Calculated properties

crystal	symmetry	case	functional	remark	result
monoclinic HfO2	P21/c	Ti on Hf's site next to Y on Hf's site, charge 0, spin 1/2, about C1 symmetry, nucleus: O with 3 Hf at 2.04 to 2.15 Å, 2.69 Å from the atom with the most spin	HSE06	a lower, rearranged state exists	isotropic ¹⁷O hyperfine coupling a -4.73 MHz; axial ¹⁷O hyperfine coupling b (A∥ = a + 2b) -5.72 MHz; quadrupole coupling eQVzz/h of ¹⁷O -0.59 MHz; field-gradient asymmetry η 0.84; net spin on the atom (in its Voronoi cell) 0.031 electrons; net s spin on the atom (in its PAW sphere) 0.001 electrons
alpha-Al2O3	R-3c	Mo on Al's site, charge -1, spin 1, about C3 symmetry, nucleus: O with 3 Al at 1.80 to 1.93 Å and 1 Mo at 2.10 Å, 2.1 Å from the atom with the most spin, mean of 3 alike	r2SCAN on HSE06 geometries	in a test radical the isotropic part was over 25% off the all-electron value	isotropic ¹⁷O hyperfine coupling a -3.68 MHz; axial ¹⁷O hyperfine coupling b (A∥ = a + 2b) 1.67 MHz